compound; system; method; remark; transition level above valence band of amorphous In2O3 (+1/0) [eV]; transition level above valence band of amorphous In2O3 (+1/-1) [eV]
interstitial H near the interface of amorphous HfO2 on amorphous In2O3; 0.6 Å into the amorphous In2O3 from interface 1, bonded to 1 O at charge +1, bonded to 2 Hf + 1 In at charge -1; r2SCAN; "one site in one model; one charge is only metastable; its depth differs with its charge; the same calculation in HSE06 missed its lab check"; 4.49; 2.53